Simulation summary

PBEsol run on polar Pca2₁ phase of HfO2 with 6.25 cat.% Sc and compensating vacancies on 1.56% of O sites, (001)-oriented film at -2% biaxial strain, single Hf30Sc2O63 special quasirandom structure, lowest unconstrained polarization-switching path found for 32 formula units (remark: not checked against measurements; the path passes a structure below both polar states) finished: ferroelectric switching barrier = 27.3 meV per formula unit
DD-RSH-CAM + a hydrogenic model with r²SCAN's band mass run on BiSbTe3 [#10], Cd_{Sb} defect, ordered alloy (remark: an unsure finite-size correction; spin-orbit coupling matters here, and is left out; this method missed its lab check) finished: trap level Et − Ev (0/−) = 0.00 eV, trap depth Ec − Et (0/−) = 0.47 eV